Computed values

With ωB97M-V//ωB97X-D3(BJ), we obtain for the gas-phase dissociation As(tBu)Cl2⁺ → AsCl2 + tBu⁺ (remark: not checked against measurements) a fragmentation energy at 0 K of 0.29 eV.
With ωB97M-V//ωB97X-D3(BJ), we obtain for cleavage of free CHFClI⁺ into CFClI and H with the charge retained on the H fragment (remark: not checked against measurements) a fragmentation energy at 0 K of 7.67 eV.
With ωB97M-V//ωB97X-D3(BJ), we obtain for the gas-phase dissociation As(CF3)3⁻ → As(CF3)2 + CF3⁻ (remark: not checked against measurements) a fragmentation energy at 0 K of 1.70 eV.
With ωB97M-V//ωB97X-D3(BJ), we obtain for the gas-phase dissociation LaCl2(OiPr)⁺ → LaCl2 + OiPr⁺ (rearranged) (remark: not checked against measurements) a fragmentation energy at 0 K of 1.58 eV.
With ωB97M-V//ωB97X-D3(BJ), we obtain for the gas-phase dissociation AlCl(NMe2)2⁻ → AlCl(NMe2) + NMe2⁻ (remark: not checked against measurements) a fragmentation energy at 0 K of 3.62 eV.
With ωB97M-V//ωB97X-D3(BJ), we obtain for the gas-phase dissociation TiCl4(NMe3)⁺ (in loosely held pieces) → TiCl3(NMe3)⁺ + Cl (remark: not checked against measurements) a fragmentation energy at 0 K of 1.88 eV.
Calculations on the RhH⁻ + O dissociation channel of isolated Rh(O)H⁻ with ωB97M-V//ωB97X-D3(BJ) (remark: not checked against measurements; a ground state's spin is unsure) yield a fragmentation energy at 0 K of 4.48 eV.
Calculations on PH<sub>2</sub>(SiH<sub>3</sub>)⁺ → SiH<sub>3</sub>⁺ + PH<sub>2</sub> (gas phase) with ωB97M-V//ωB97X-D3(BJ) (remark: not checked against measurements) yield a fragmentation energy at 0 K of 2.03 eV.
Calculations on the gas-phase dissociation SiCpCl2⁻ → SiCl2 + Cp⁻ with ωB97M-V//ωB97X-D3(BJ) (remark: not checked against measurements) yield a fragmentation energy at 0 K of 2.07 eV.
With ωB97M-V//ωB97X-D3(BJ), we obtain for cleavage of free SiHBr<sub>3</sub>⁺ into SiHBr<sub>2</sub> and Br with the charge retained on the Br fragment (remark: not checked against measurements) a fragmentation energy at 0 K of 5.26 eV.
With ωB97M-V//ωB97X-D3(BJ), we obtain for the unimolecular decomposition of the free RuI<sub>2</sub>(CO) cation to I + RuI(CO)⁺ (remark: not checked against measurements; includes a large, rough spin-orbit shift; a ground state's spin is unsure) a fragmentation energy at 0 K of 1.68 eV.
With ωB97M-V//ωB97X-D3(BJ), we obtain for [CF₃OCHF₂]⁻ (loose complex) → F⁻ + CF₃OCHF in the gas phase (parent molecule: difluoromethyl trifluoromethyl ether) (remark: not checked against measurements) a fragmentation energy at 0 K of 2.40 eV.
With ωB97M-V//ωB97X-D3(BJ), we obtain for loss of Cl⁻ from gaseous B(SiCl<sub>3</sub>)Cl<sub>2</sub>⁻ to give B(SiCl<sub>3</sub>)Cl (remark: not checked against measurements) a fragmentation energy at 0 K of 3.11 eV.
With ωB97M-V//ωB97X-D3(BJ), we obtain for loss of I⁻ from gaseous InHI⁻ to give InH (remark: not checked against measurements) a fragmentation energy at 0 K of 0.95 eV.
With ωB97M-V//ωB97X-D3(BJ), we obtain for the gas-phase dissociation Ni(EtCp)H⁺ → NiH + EtCp⁺ (remark: not checked against measurements; a ground state's spin is unsure) a fragmentation energy at 0 K of 3.01 eV.
With ωB97M-V//ωB97X-D3(BJ), we obtain for the gas-phase dissociation CoCl(CO)⁻ → Co(CO)⁻ + Cl (remark: not checked against measurements; unsure, as CCSD(T) disagrees; spin-contaminated) a fragmentation energy at 0 K of 5.74 eV.